Mg3TlN (Pm-3m) / r²SCAN / formation energy from the elements: -0.4 eV atom⁻¹
YNiHgGe2 (I-4m2), +2.25% biaxial strain in the (001) plane / GGA-PBEsol (remark: without LO-TO splitting) / top zone-centre optical mode: 277 cm^-1
NaLiZnS2 (P3m1) / SCAN+rVV10 / formation energy from the elements: -1.3 eV atom⁻¹
TlIn4Cl2Br3 (C2/m) / r²SCAN (remark: doubtful: the cell and its end members may not have kept one structure) / E_mix (ref. Tl5Cl2Br3 and In5Cl2Br3, both C2/m): -0.276 meV/atom